Calculated properties

BiSn3In in P21/m | the RPA on formation and cohesion (on r2SCAN's orbitals) | RPA cohesive energy 2.89 eV/atom
Zr2Y2N3 in C2/m | the RPA on formation and cohesion (on r2SCAN's orbitals) | RPA cohesive energy 6.57 eV/atom
Co3Mn2Si in P-3m1 | the RPA on formation and cohesion (on r2SCAN's orbitals) | RPA cohesive energy 3.92 eV/atom
Fe2Co5 in C2/m | the RPA on formation and cohesion (on r2SCAN's orbitals) | RPA cohesive energy 4.26 eV/atom
SnPt7 in Fm-3m | the RPA on formation and cohesion (on r2SCAN's orbitals) | RPA cohesive energy 5.52 eV/atom
CoGaSn in F-43m | the RPA on formation and cohesion (on r2SCAN's orbitals) | RPA cohesive energy 3.54 eV/atom
B27 TiSi | the RPA on formation and cohesion (on r2SCAN's orbitals) | RPA cohesive energy 5.22 eV/atom
NiRhSn4 in P4/mmm | the RPA on formation and cohesion (on r2SCAN's orbitals) | RPA cohesive energy 4.20 eV/atom